Calculated properties

Pt5Se2S2 [Pc, #7] was studied in GFN1-xTB (tight binding) (remark: doubtful: it includes the strain energy of another functional's geometry), where its energy of mixing from Pt5Se4 and Pt5S4 in the P21/c structure equals -3.580 meV/atom.